{"compound": "Cs2Cu(SO4)2·6H2O Tutton's salt", "method": "r²SCAN+U+rVV10", "remark": "the magnetic order is undecided", "net moment [μB/atom]": 0.0}
{"compound": "CuZrTiS4", "space_group": "Imma", "method": "r2SCAN", "volume [Å³/atom]": 19}